First-principles data

monoclinic HfO2 [#14], tin–carbon defect pair (Sn(Hf)–C(O)), charge -1, spin 1/2, on the O site with 4 Hf at a mean 2.20 Å, about C1 symmetry, nucleus: O with 3 Hf at 2.08 to 2.26 Å and 1 Sn at 2.34 Å, 2.71 Å from the atom with the most spin; PBEsol on HSE06 geometries (remark: this charge is never the stable one); ¹⁷O A_iso -12.2 MHz; ¹⁷O dipolar hyperfine coupling T (A∥ = a_iso + 2T) -4.58 MHz; nuclear quadrupole coupling constant of ¹⁷O -1.18 MHz; atomic spin population (Voronoi partitioning) 0.030 electrons
α-Al2O3, zirconium–hafnium defect pair (Zr(Al)–Hf(Al)), charge +1, spin 1/2, about C3 symmetry, nucleus: O with 3 Al at 1.84 to 1.99 Å and 1 Zr at 2.02 Å, 2.02 Å from the atom with the most spin, mean of 3 alike; DD-PBE0 on HSE06 geometries; ¹⁷O A_iso -2.54 MHz; ¹⁷O dipolar hyperfine coupling T (A∥ = a_iso + 2T) -2.43 MHz; atomic spin population (Voronoi partitioning) 0.022 electrons
baddeleyite (ZrO2), tantalum–scandium defect pair (Ta(Zr)–Sc(Zr)), charge +1, spin 1/2, about C1 symmetry, nucleus: O with 1 Sc at 2.14 Å and 2 Zr at 2.20 to 2.26 Å, with the most spin; HSE06; ¹⁷O A_iso -43.6 MHz; ¹⁷O dipolar hyperfine coupling T (A∥ = a_iso + 2T) -123 MHz; nuclear quadrupole coupling constant of ¹⁷O -14.8 MHz; electric field gradient asymmetry parameter 0.11; atomic spin population (Voronoi partitioning) 0.843 electrons; site-projected net spin of s character (PAW sphere) 0.012 electrons
HfSiO4 [I41/amd], Ti on Hf's site next to a vacancy of Si, charge -3, spin 1/2, about Cs symmetry, nucleus: O with 2 Hf at 2.05 to 2.12 Å and 1 O at 2.21 Å, with the most spin; r²SCAN on HSE06 geometries (remark: in a test radical the isotropic part was over 25% off the all-electron value); ¹⁷O A_iso -116 MHz; ¹⁷O dipolar hyperfine coupling T (A∥ = a_iso + 2T) -128 MHz
ordered Hf0.5Zr0.5O2 [#7], yttrium–tantalum defect pair (Y(Hf)–Ta(Hf)), polar orthorhombic phase, Hf and Zr in alternate (001) planes, charge +1, spin 1/2, about C1 symmetry, nucleus: O with 2 Hf at 2.12 to 2.21 Å, 1 Zr at 2.28 Å and 1 O at 2.33 Å, with the most spin; DD-PBE0 on HSE06 geometries (remark: a lower, rearranged state exists); ¹⁷O A_iso -49.6 MHz; ¹⁷O dipolar hyperfine coupling T (A∥ = a_iso + 2T) -86.9 MHz; nuclear quadrupole coupling constant of ¹⁷O -8.66 MHz; atomic spin population (Voronoi partitioning) 0.549 electrons